Computed values

At the LAK on r²SCAN geometries level, an O atom (bonded to 2 Ga and 1 Zn at 1.84 to 2.02 Å) in amorphous InGaZnO4 with a low mass density of 5.24 g cm⁻³ (defect-free, melt-quenched sample 7) (remark: such values missed their lab check; a learned potential made the glass) shows a ¹⁷O quadrupole coupling constant (C_Q) of 4.95 MHz. At the LAK on r²SCAN geometries level, an O atom (bonded to 3 In and 1 Zn; 2.37 Å from the defect) at interstitial H (charge +1; as a hydroxyl; nearest metals In at 2.6 Å, In at 2.6 Å, In at 2.7 Å, In at 3.1 Å and In at 3.3 Å) in amorphous In-Ga-Zn-O (In:Ga:Zn = 3:1:2) (remark: such values missed their lab check; a learned potential made the glass) shows a ¹⁷O quadrupole coupling constant (C_Q) of -2.38 MHz. According to rev-vdW-DF2, the reaction RuOF4(g) + SiH(CH3)3(g) → Ru(s) + SiF4(g) + CO(g) + 2 H2(g) + 2 CH3(g) (remark: this method missed its lab check, putting depositions too far uphill) has a ΔE_elec of reaction of -2.89 eV, a ΔrG at 200 °C, pi = 1 bar for every gas of -5.91 eV, a ΔrG at 300 °C, pi = 1 bar for every gas of -6.43 eV and a ΔrG at 400 °C, pi = 1 bar for every gas of -6.95 eV. At the binary-encounter-Bethe (BEB) theory on Hartree-Fock orbitals with an ωB97M-V threshold level, gaseous SiMe2(OiPr) (name: isopropoxodimethylsilicon) (remark: not checked against measurements) shows a kiz (Maxwellian, Te = 2 eV) of 7.2e-16 m³/s, a kiz (Maxwellian, Te = 3 eV) of 4.2e-15 m³/s, a kiz (Maxwellian, Te = 5 eV) of 2.4e-14 m³/s and a kiz (Maxwellian, Te = 10 eV) of 1.2e-13 m³/s. At the r2SCAN meta-GGA level, Si at the Σ3 (111) symmetric tilt boundary about [1-10] in bcc Mo (substitutional at Mo site, 1.45 solute atoms/nm²) shows a closest Si-Mo approach of 2.43 Å, a Bader-analysis charge state of the silicon solute (negative = electrons gained) of -0.66 e and a Δδn (normal expansion, relative to clean GB) of -0.08 Å. At the transition-state theory on rev-vdW-DF2//r²SCAN+rVV10 level, the reaction AlCl3(g) → AlCl2* + Cl* (dissociative adsorption; AlCl2 goes to the N atom and Cl to the Ga atom) at two top atoms that surface each other across a trough (bare Ga and bare N) on clean GaN (10-10) facet (1.32 nm² supercell) (remark: r2SCAN+rVV10 missed its lab check on barriers) shows a log10[k(700 °C)/s⁻¹], starting from the adsorbed state of 11.0, a log10[k(900 °C)/s⁻¹], starting from the adsorbed state of 11.2 and a log10[k(1100 °C)/s⁻¹], starting from the adsorbed state of 11.4. According to scalar-relativistic r²SCAN, an isolated pair of neutral Cu and Sr atoms (lowest electronic state found, classical scattering by the repulsive part of the potential, by centre-of-mass energy) (remark: not checked against measurements) has a σMT(E = 100 eV) of 3.84 Å², a σMT(E = 300 eV) of 2.41 Å², a σMT(E = 1000 eV) of 1.37 Å² and a σMT(E = 3000 eV) of 0.716 Å². According to harmonic transition-state theory on rev-vdW-DF2, AlH(CH3)2* → Al(CH3)2* + H* on Al/Rh-terminated RhAl(110) (remark: this method missed its lab check on barriers) has a log₁₀(k_−1/s⁻¹), reverse step, per site with θ = 1 for each reacting adsorbate, T = 300 °C of 13.1 and a reactive sticking coefficient at 300 °C (log10) of 0.0. At the DD-PBE0 level, O interstitial in an amorphous In-Zn mixed oxide (In:Zn = 5:1 by moles of metal) (site that forms a peroxide in charge state 0, with O–In bond lengths of 2.11 and 2.17 Å for one O and 2.12 and 2.16 Å for the other, EF at the CBM, referenced to ½O2) (remark: a learned potential made the glass; not checked against measurements, and a related check on crystals missed; one site in one model; includes a lasting rearrangement of the glass) shows a formation energy at charge -2 of -0.67 eV. According to transition-state theory on rev-vdW-DF2//r²SCAN+rVV10, tricarbonyl(trimethylenemethane)ruthenium adsorbed on a full inhibitor layer of (dimethylamino)trimethylsilane (bound by SiMe3(NMe2) → SiC5H14N* + ½ H2; 0.9 per nm²) on bare NiSi(010), in the setting Pnma, whose b is the shortest axis (1.13 nm² cell, gas at 10 Pa) (remark: not checked against measurements; the slab has a lower form; with estimated vibrations) has a log10 θeq of the intact molecule at 250 °C, neglecting reactions of -7.7. According to r2SCAN meta-GGA, the 102 O atoms in amorphous In-Ga-Zn-O (In:Ga:Zn = 4:1:1) (defect-free, melt-quenched sample 1) (remark: not checked against measurements; a learned potential made the glass) has a site-to-site standard deviation of the initial-state oxygen 1s core-level shift of 0.36 eV, a most negative initial-state O 1s XPS chemical shift from the mean binding energy of -0.97 eV and a largest positive deviation of the initial-state O 1s core-electron binding energy (CEBE) from its mean over the atoms of 0.90 eV. According to RPBE//r²SCAN+rVV10, the reaction Ga(acac)2* + F* → Ga vacancy + GaF(acac)2(g) at a top Ga atom (originally bonded to 5 F) on fivefold site on the (01-12) surface of GaF3 (2.01 nm² supercell) (remark: not checked against measurements; a state may be metastable) has an E_des of the etch product of 0.11 eV. At the r²SCAN+rVV10 level, the reaction O-H* + CoCp2 → O-Co(C5H5)* + CpH (CoCp2 = bis(cyclopentadienyl)cobalt) at a full inhibitor layer of (dimethylamino)trimethylsilane (bound by SiMe3(NMe2) + H* → SiC3H9* + C2H7N; 2.8 per nm²), less one molecule per cell, on OH-terminated amorphous SiO2 (4.1 OH nm⁻²) (surface cell area 1.45 nm²) (remark: one patch of a glass that a learned potential made; the slab has a lower form) shows a Bader charge on the reacting O atom in the transition state of -1.45 e, a Bader charge on the reacting H atom in the transition state of 0.47 e, a Bader charge on the reacting Co atom in the transition state of 0.91 e and a Bader charge on the reacting C atom in the transition state of -0.19 e. At the HSE06 hybrid DFT level, a substitutional arsenic impurity at the boron site in Al7BN8 (space group Cm) (ordered phase of the alloy) (remark: this charge state isn't settled) shows a dNN(As–N) at q = +2 of 1.82 Å, a magnitude of the As displacement from its lattice site for defect charge +2 of 0.05 Å, a dNN(As–N) at q = 0 of 1.90 Å, a magnitude of the As displacement from its lattice site for defect charge 0 of 0.06 Å, a dNN(As–N) at q = -2 of 1.97 Å and a magnitude of the As displacement from its lattice site for defect charge -2 of 0.41 Å. According to CCSD(T)//ωB97X-D3(BJ), the process Ir(O)H2(g) + e⁻ → Ir(O)H(g) + H⁺(g) + 2e⁻ (remark: not checked against measurements; some of this molecule's thresholds have a large triples correction) has a thermochemical threshold Eth(0 K) of 16.51 eV. At the optB88-vdW//rev-vdW-DF2 level, the bond scission of adsorbed CHCHCHCHC that gives CHCHCHC* and CH* on Si-terminated C54-type TiSi2(111) (remark: not checked against measurements; the surface itself rearranges) shows a reaction energy with each species adsorbed separately of 0.25 eV. At the r2SCAN meta-GGA level, vacant N site near the junction of Si4O5N2 with the (001) surface of Si (interface 1, depth 0.4 Å into a-Si4O5N2, 3 silicon neighbors) (remark: one site in one model; shallow levels aren't counted; the defect moves or rebonds away from this site) shows a stable charge state q for EF = EV (Si) of 1 e and a most stable charge state for a Fermi level at the Si conduction-band edge of 0.00 e. According to optB88-vdW//r²SCAN+rVV10, the reaction [C5H7O2]* + HfCp(NMe2)3 → NMe2* + [C5H7O2]Hf(C5H5)(NMe2)2* (HfCp(NMe2)3 = (cyclopentadienyl)tris(dimethylamido)hafnium) at a full inhibitor layer of acetylacetone (enol) (bound by Hacac + OH* → C5H7O2* + H2O; 3.3 per nm²) on OH-terminated amorphous HfO2 (6.7 OH nm⁻²) (surface cell area 1.19 nm²) (remark: not checked against measurements; a higher saddle may lie on the way; from a constrained structure, not a true saddle; one patch of a glass that a learned potential made) has an ETS relative to the separated reactants of 1.21 eV and a barrier height measured from the adsorbed state of 2.20 eV. At the r²SCAN+rVV10 level, initially bare AlN(10-10), after adsorbing 6.5 HCl per nm² (0.93 nm² cell) (remark: from a provisional projection) shows an average ICOHP of the H-N bonds for added H coordinated to 1 N of -8.49 eV and an average covalent bond order ICOBI between H and N for newly added H bonded to 1 N of 0.81. At the RPBE on r²SCAN geometries level, amorphous ZrB2 with one zirconium atom removed (mean across local environments, one per site) (remark: not checked against measurements; a learned potential made the glass; sites were chosen for an easy hop of the host's atom) shows an E_form with bulk Zr as the reference of 3.92 eV. According to DFT (PBEsol), wurtzite Al0.75Sc0.25N with 12.5% Gd on the cation sublattice (unstressed, one Al30Sc12Gd6N48 SQS, uniform polarity inversion across the flat-layer hexagonal state) (remark: not checked against measurements) has a switching barrier Eb of 97.3 meV per formula unit and an energy of the switched state referenced to the as-built state, dopants staying on the same sites of 8.7 meV per formula unit. At the scalar-relativistic r²SCAN level, the O + Tc system (two neutral atoms in free space) (lowest-energy spin-unrestricted solution found) shows a ⟨S²⟩(R = 0.15 Å) of 3.75, a ⟨S²⟩(R = 0.2 Å) of 0.75, a ⟨S²⟩(R = 0.25 Å) of 0.75, a ⟨S²⟩(R = 0.3 Å) of 0.75, a ⟨S²⟩(R = 0.35 Å) of 0.75 and a ⟨S²⟩(R = 0.4 Å) of 0.75. At the r²SCAN+rVV10 level, rutile TiO2 with 1 Ge for Ti in 8 formula units ((001) film at +2% biaxial strain, space group P-1) (remark: not checked against measurements) shows a calculated energy band gap of 2.29 eV. According to ωB97X-D3(BJ), the gas-phase reaction Mo(N(CH3)2)4 + SiH3NHSiH3 → Mo(N(SiH3)2)(N(CH3)2)3 + HN(CH3)2 (second reactant: a molecular model of an imide bridge; surface modeled: silicon nitride) has a Mo-N distance (new bond, first product) of 2.00 Å, a Mayer bond order between the newly bonded Mo and N atoms in the first product of 0.79, a Mo Hirshfeld charge (first product) of 0.66 e, a length of the new hydrogen–nitrogen bond in the second reaction product of 1.01 Å and a Mayer bond order of the new H-N bond in the second product of 0.98.